At the r²SCAN+D3(BJ) level, HfZr2TiTe8 (P2/m, No. 10) (at 2 GPa) shows a longest distance from Hf to its first shell of neighbours of 2.846 Å and a change in volume of -5.803 %.
At the r²SCAN level, HfZr3Ni2Ge2Si2 (Cm, No. 8) (-3% biaxial strain in the (010) plane) shows a longest distance from Hf to its first shell of neighbours of 2.966 Å and a strain normal to the (010) plane of 2.817 %.
At the GGA-PBEsol level, HfSn3O8 (Cmmm, No. 65) (-0.75% biaxial strain in the (100) plane) shows a longest distance from Hf to its first shell of neighbours of 2.068 Å and a strain normal to the (100) plane of 0.334 %.
According to r²SCAN, HfZr2Pd4As4 (Pm, No. 6) (+2.25% uniaxial strain along [001]) has a longest distance from Hf to its first shell of neighbours of 3.236 Å and a mean transverse strain of -0.745 %.
At the r²SCAN+D3(BJ) level, Hf2S3Te (C2/m, No. 12) (-2% uniaxial strain along [010]) shows a longest distance from Hf to its first shell of neighbours of 2.539 Å and a mean transverse strain of 0.403 %.